Calculated properties

Al-site Mn at the commensurate Al3Sc(111)/TaN(0001) heterointerface, with TaN in the WC structure type and N-terminated, one solute atom per 0.87 nm², matched at 1:4 surface cells, rotated by 0°, TaN strained by -1.6% and -1.6% | RPBE (remark: not checked against measurements; an idealized interface, with no sites tried inside the TaN) | min E_seg vs. substitutional solute in bulk Al3Sc (E_seg < 0: segregation favored): -0.01 eV
hydroxylated bixbyite In2O3(111), with 3.4 bridging OH per nm², reaction OH* + tBuOH → OtBu* + H2O (surface group's replacement), 1.78 nm² cell | RPBE//r2SCAN+rVV10 (remark: not checked against measurements) | adsorption energy before reaction, E(adsorbed) − E(separated): -0.18 eV
entrance-channel complex of the gas-phase SiH2(CH3)2 + AlH3 → SiH3CH3 + AlH2(CH3) exchange reaction, singlet | PW6B95-D3(BJ)//ωB97X-D3(BJ) (remark: not checked against measurements) | relative enthalpy ΔH at 298 K (isolated reactants taken as zero): -39.5 kJ/mol
fluorinated alpha-Al2O3(0001), 10.2 F/nm², reaction Al* + PEt3(g) → Al(PEt3)* at a top Al atom (originally bonded to 3 F and 3 O), in a rebuilt form of the surface, 1.37 nm² cell | r2SCAN+rVV10 (remark: not checked against measurements; the surface has many rebuilt forms, and lower ones may exist) | reaction energy for uptake of the ligand: -2.33 eV
OH-terminated amorphous InGaZnO4 (6.9 OH nm⁻²), band of the O-C stretch of CH bonded to two C and O (mixed with the C-C stretch of CH3 bonded to C; one mode per cell) at the reacting site before the step O-AlMe(OiPr)* + H2O → O-Al(OH)(OiPr)* + CH4 (earlier: AlMe2(OiPr) monomer binds at O-H and loses Me as CH4), 1.2 nm² cell | rev-vdW-DF2 (remark: such values missed their lab check in r2SCAN+rVV10; one small patch, and a learned potential made the glass) | harm. freq.: 925 cm⁻¹
a free-standing (-111) film of 6 cation layers cut from monoclinic (P21/c) ZrO2, bare, doped with 2 Nd for Zr and 1 O vacancy per 44 Å² cell, dopants in the second cation layer | r2SCAN+rVV10 (remark: not checked against measurements; includes a move of the O vacancy to the surface; the k-mesh can miss a band edge; 4f levels left out) | ionization energy of the surface near the dopants: 6.68 eV | IE (face away from the dopants): 6.84 eV | E_vac − E_CBM at the surface near the dopants: 2.67 eV | surface electron affinity on the side of the slab furthest from the dopant atoms: 2.83 eV | computed bandgap energy (counting any surface states): 4.00 eV
magnesium cluster containing 5 atoms, supported on aluminum(111), unreacted with the surface | PBEsol (remark: the same calculation in r2SCAN+rVV10 missed its lab check) | E(heaped or upright) − E(flat-lying): 0.43 eV
CsCl-type ScAl 1/2[1 -1 1](2 3 1) antiphase boundary | r2SCAN | interfacial excess volume per unit area: 0.28 Å | shortest Al-Al contact: 2.66 Å | nearest-neighbor Al-Sc distance (shortest): 2.86 Å | shortest Sc-Sc contact: 3.13 Å
a Ga vacancy near the interface of HfO2 on GaN(0001), 1.6 Å into the GaN from interface 2, the N face, (000-1), of GaN against HfO2, at a site bonded to 4 N | r2SCAN (remark: one site in one model; a metastable level in HSE06; the defect moves or rebonds away from this site; includes a wider rearrangement of the stack; not converged with the cell's size; the same calculation in HSE06 missed its lab check) | defect transition level (+4/+3) above EV of GaN: 0.38 eV
a parallel bilayer of WSi2N4 midway between AbBcBbA BcCaCcB and AbBcBbA CaAbAaC stacking, under a vertical pressure of 4 GPa, sites lettered from the bottom, anions in capitals | rev-vdW-DF2 (remark: not checked against measurements) | energy (enthalpy) relative to AbBcBbA BcCaCcB stacking: 25.67 meV per unit cell | vdW gap d_vdW (atomic plane to atomic plane): 2.796 Å
low-cristobalite SiO2 (101) facet carrying trimethylsilyloxy groups at 2.4/nm² and OH at 2.4/nm², N atom (in a molecule with no bond to the surface; bonded to C and N; accepting an H bond from O) of intact adsorbed 1,2,4-triazole, coverage 0.61 per nm² | HSE06 ΔSCF on r2SCAN+rVV10 geometries (remark: not checked against measurements; one of several forms of this termination) | core-level N 1s binding-energy shift (relative to N bonded to C and N in gaseous triazole): -0.93 eV
Mo2C in Pbcn, Ti migration by the vacancy mechanism, on Mo's site, paired with a vacancy of Mo, axes a < c < b | r2SCAN | q_Bader(Ti) at the transition state: 1.46 e | μ(Ti) at the transition state: 0 Bohr magnetons | V_rel (saddle point): -1.1 Å3 | closest Ti-C contact in the saddle-point configuration: 1.98 Å | closest Ti-Mo contact in the saddle-point configuration: 2.44 Å
Ir atom dissolved interstitially in amorphous SrTiO3, charge +1, mean over cells | r2SCAN (remark: a learned potential made the glass) | Ir Bader charge, transition-state configuration of migration: 0.40 e | N↑ − N↓ at the saddle point of migration: 0.0 Bohr magnetons | d_min(Ir–X), X = any atom, migration saddle point: 1.94 Å | strain energy of the amorphous host at the migration saddle point: 2.76 eV
interstitial O near the interface of orthorhombic HfO2(100) on amorphous SiO2, 4.8 Å into the amorphous SiO2 from interface 1, bonded to 2 Si at charge 0, bonded to 2 Si at charge -2 | HISS (remark: one site in one model; a metastable level in HSE06; the defect moves or rebonds away from this site; its depth differs with its charge; the same calculation in HSE06 missed its lab check) | Fermi energy, from the orthorhombic HfO2 VBM, at which charge states 0 and -1 are equally stable: 3.85 eV | Fermi energy, from the orthorhombic HfO2 VBM, at which charge states -1 and -2 are equally stable: 3.22 eV
aqueous Si(OH)2F-OSiH3 + HF reaction (Si–O cleavage, SiO2 cluster model), 2 further explicit waters, etchant at 1 mol/L, associative path | ωB97M-V/SMD//B3LYP-D4 (remark: this method missed its lab check; the change with temperature is unreliable) | ΔG‡ at 80 °C (maximum rise in G from the reactants or any prior minimum): 57.1 kJ/mol | log10 of the per-bond transition state theory rate in s⁻¹ at 80 °C in 1 M etchant: 4.4
monoclinic gallium oxide, Zn_{Ga}–Al_{Ga} pair, charge +1, spin 1, on the Ga site with 4 O at a mean 1.84 Å and the Ga site with 6 O at a mean 2.00 Å, about C1 symmetry, nucleus: Ga with 4 O at 1.82 to 1.92 Å, 1.92 Å from the atom with the most spin | HSE06 (remark: the isotropic part lacks core polarization) | ⁶⁹Ga isotropic hyperfine coupling: -31.4 MHz | b(⁶⁹Ga) (axial hf term, A∥ = a + 2b): -0.49 MHz
gallium nitride (GaN) in P63mc, hydrogen on the nitrogen sublattice at a threading edge dislocation with b = 1/3⟨11-20⟩, Burgers vector 1/3⟨11-20⟩, line along [0001], glide plane (1-100), core structure: 8 ring, one defect per 10.4 Å of line | dielectric-dependent r2SCAN hybrid on r2SCAN geometries (remark: the same calculation in r2SCAN missed its lab check in Si; the clean core has a lower form, which was corrected for; the core shifts or is rebuilt, so it depends on the defects' spacing) | dislocation binding energy with the Fermi level at the middle of the band gap, positive if attractive, defect charge +2 in the bulk and 0 at the dislocation core: 3.28 eV
short-circuited WN(0001)/ZrO2(001)/WN(0001) capacitor with a polar Pca2_1 film and N-terminated electrodes, 8 cation planes thick, NiAs-type WN strained to fit the film, abrupt single-domain model, polarization counted from cubic fluorite | PBEsol with a finer k-mesh on r2SCAN+rVV10 geometries (remark: the same calculation in HSE06 missed its lab check; the electrode is strained by up to 6.8%; an electrode reconstructed) | electron SBH at the interface on the tail side of the polarization vector: 0.94 eV | φBn at the interface where P points from the film into the electrode: 2.90 eV | hole barrier height for polarization directed toward the interface: 0.98 eV
Ru(0001), with a quarter layer of O in hcp hollows (2×2), C atom (bonded to 3 H and C; C-C 1.53 Å; one of 3 alike) of intact adsorbed Hf(NEtMe)4, coverage 0.57 per nm² | RPBE ΔSCF on r2SCAN+rVV10 geometries (remark: its lab check passed, but had no case like this; the hole is probably overscreened in this small cell; a charge-transfer final state, so the main line may lie higher) | C 1s binding energy (referenced to the Fermi level, calibrated to one measured line): 285.68 eV
hexagonal lanthanum oxide, N_{O}–F_{O} pair, charge -1, spin 1/2, on the O site with 6 La at a mean 2.73 Å and the O site with 4 La at a mean 2.39 Å, about Cs symmetry, nucleus: La with 1 N at 2.33 Å, 5 O at 2.35 to 2.89 Å and 1 F at 2.82 Å, 3.73 Å from the atom with the most spin, mean of 2 alike | HSE06 (remark: hardly checked against measurements for such a metal; this charge is never the stable one; the defect's images may have set the spin's place; the orbital term is left out, and may be large; the isotropic part lacks core polarization) | isotropic part of the ¹³⁹La hyperfine tensor: -13.3 MHz | anisotropic HF constant b of ¹³⁹La (defined by A∥ = a + 2b): 1.88 MHz
gas-phase ligand exchange between Sc(CH3)2Br and Al(CH3)3 to form Sc(CH3)3 and Al(CH3)2Br | collision-limit rate theory on CCSD(T)//ωB97X-D3(BJ) (remark: not checked against measurements; no saddle was found, and the real rate may be far lower; the pair may be trapped as a complex) | upper-bound log₁₀[k∞(100 °C)/(cm³ molec⁻¹ s⁻¹)]: -18.5 | upper-bound log₁₀[k∞(200 °C)/(cm³ molec⁻¹ s⁻¹)]: -16.4 | upper-bound log₁₀[k∞(300 °C)/(cm³ molec⁻¹ s⁻¹)]: -15.0 | upper-bound log₁₀[k∞(400 °C)/(cm³ molec⁻¹ s⁻¹)]: -14.0
Si dangling bond with three N back-bonds where P replaces the Si, near the Si3N4/GaN interface on the polar faces, 5.1 Å into the amorphous Si3N4 from interface 2, the N face, (000-1), of GaN against Si3N4 | TASK (remark: one site in one model; shallow levels aren't counted; the defect moves or rebonds away from this site) | stable charge state at the VBM of GaN: 2 e | favored charge state under n-type-limit conditions, EF = EC of GaN: -1 e
the gas-phase dissociative electron attachment e⁻ + La(OH)(OEt)2 → La(OEt)2⁻ + OH | r2SCAN-D4//ωB97X-D3(BJ) (remark: not checked against measurements) | thermochemical threshold at 0 K: 4.52 eV
Si vacancy near the interface of nitrided SiO2 on the polar faces of 4H-SiC, 5.8 Å into the 4H-SiC from interface 1, the Si face, (0001), of 4H-SiC against nitrided SiO2, at a site bonded to 4 C, Fermi level at the VBM of 4H-SiC, against Si | HSE06 (remark: one site in one model; not checked against measurements) | formation energy (q = -1): 8.79 eV | formation energy (q = -2): 11.09 eV | formation energy (q = -3): 14.55 eV
gas-phase dissociative ionization e⁻ + Hf(NMe2)3(OEt) → Hf(NMe2)2(OEt) + NMe2⁺ (rearranged) + 2 e⁻ | r2SCAN-D4//ωB97X-D3(BJ) (remark: not checked against measurements) | thermochemical threshold at 0 K: 9.81 eV
adjacent Nb-on-Mo and O-on-Te substitution pair in suspended monolayer 2H-MoTe2 | rev-vdW-DF2 | charge state with the lowest formation energy at midgap EF: -1 e
monolayer PtSSe on monolayer SnS2, Se-Pt-S from the bottom, in the stacking halfway between AbC AcB and AbC BaC, sites lettered from the bottom, anions in capitals, strained to a common lattice | HSE06-D3(BJ) on r2SCAN+rVV10 geometries (remark: not checked against measurements; sensitive to the layer spacing, which this method didn't relax) | total energy relative to the AbC AcB stacking: 31.61 meV per unit cell
silicon-I, Na_{i}–Au_{Si} pair, net spin 0 μB at charge 0 and 1 μB at charge -1, in a metastable form at charge 0 | DD-r2SCAN (remark: the spin is unsure; a lower electronic state was found; the carrier changes its orbital on the way; such barriers missed their lab check, and real ones can be far lower) | classical e⁻ capture barrier (CCD curve crossing, q_initial = 0): 0.53 eV | Marcus barrier for electron capture in charge state 0: 0.15 eV
H/Si0.5Ge0.5(100)-(2×1) at a coverage of one H on each dimer atom, etch step Cl2(g) → Cl (on a further Ge) + Cl (on a further Si), with the surface's Si-Ge parted (the first reaction of Cl2 near the Ge-Si back bond of (*Ge)(*Si)(*SiH)GeH), at a site with one Ge that starts bonded to H at 1.54, Si at 2.40, Si at 2.46 and Ge at 2.44 Å, 1.22 nm² cell | r2SCAN+rVV10 (remark: not checked against measurements; one random arrangement of the alloy) | E_ads = E(surface + reactant) − E(surface) − E(reactant): -0.30 eV | E_rxn (product minus isolated reactants): -3.19 eV
wurtzite aluminum nitride in P63mc, S_{N}–Li_{Al} pair, charge +1, spin 1, about Cs symmetry, nucleus: S with 3 Al at 2.22 to 2.25 Å and 1 Li at 2.27 Å, part of the defect, 3.03 Å from the atom with the most spin | DD-PBE0 on HSE06 geometries | net unpaired spin inside the atomic Voronoi polyhedron: 0.115 electrons
amorphous Si3N4 with 4.3 NH2 and 4.3 NH per nm², etch step (*N)SiF3 + H2O(g) → *NH + SiF3(OH)(g) (H2O breaking the last Si-N back bond; once the site has reacted with 2 HF), at the Si that starts bonded to F at 1.58, F at 1.58, F at 1.58 and N at 1.67 Å, whose 1.67 Å bond breaks, 1.16 nm² cell | r2SCAN+rVV10 (remark: this method missed its lab check on barriers; a lower path may exist; its edge-sharing tetrahedra may be unusually reactive; one patch of a glass that a learned potential made; one site of one small amorphous model; the surface is metastable, as it has a lower form) | E(TS) − E(adsorbed reactants): 1.34 eV | saddle-point energy relative to the separated-reactant asymptote: 0.83 eV | Ea,rev (from adsorbed products): 1.63 eV
fluorinated wurtzite ZnO(10-10), with 11.9 F per nm², ligand transfer F* + Ga(CH3)3 → CH3* + GaF(CH3)2, which hands CH3 to a top Zn atom (originally bonded to 4 F and 1 O), 1.34 nm² cell | rev-vdW-DF2//r2SCAN+rVV10 (remark: not checked against measurements; the surface is metastable, as it has a lower form) | energy of the most strongly bound state found relative to the separated reactants: -1.26 eV | ΔE (most strongly bound state found → separated products): 1.40 eV